Crystal, Space group, Method, Result
Tm(OH)2Cl, Pnma, r²SCAN+rVV10, "rms displacement at 298 K (H, a) 0.120 Å; rms displacement at 298 K (H, b) 0.179 Å; rms displacement at 298 K (H, c) 0.163 Å; rms displacement at 298 K (Cl, a) 0.097 Å; rms displacement at 298 K (Cl, b) 0.096 Å; rms displacement at 298 K (Cl, c) 0.110 Å"
triclinic Mn2CrV3(PO4)6, P1, r²SCAN+U, "rms displacement at 298 K (O, a) 0.093 Å; rms displacement at 298 K (O, b) 0.093 Å; rms displacement at 298 K (O, c) 0.093 Å"
Cs2PO3F, Pnma, r²SCAN, "rms displacement at 298 K (Cs, a) 0.150 Å; rms displacement at 298 K (Cs, b) 0.154 Å; rms displacement at 298 K (Cs, c) 0.145 Å; rms displacement at 298 K (P, a) 0.123 Å; rms displacement at 298 K (P, b) 0.126 Å; rms displacement at 298 K (P, c) 0.121 Å"
orthorhombic Ba4InNbO8, Cmmm, r²SCAN, "rms displacement at 298 K (Ba, a) 0.090 Å; rms displacement at 298 K (Ba, b) 0.074 Å; rms displacement at 298 K (Ba, c) 0.091 Å; rms displacement at 298 K (In, a) 0.061 Å; rms displacement at 298 K (In, b) 0.067 Å; rms displacement at 298 K (In, c) 0.060 Å"